Simulation summary

Crystal & Case & Method & Remark & Isotropic ¹¹B hyperfine coupling a [MHz] & Axial ¹¹B hyperfine coupling b (A∥ = a + 2b) [MHz] & Quadrupole coupling eQVzz/h of ¹¹B [MHz] & Net spin on the atom (in its Voronoi cell) [electrons] \\
\hline
zinc-blende BN & B$_{\mathrm{i}}$, charge +2, spin 1/2, about C3v symmetry, nucleus: B with 4 N at 1.55 to 1.59 Å, 2.48 Å from the atom with the most spin & DD-PBE0 on HSE06 geometries & this charge is never the stable one & 16.0 & 1.30 & -0.43 & 0.017 \\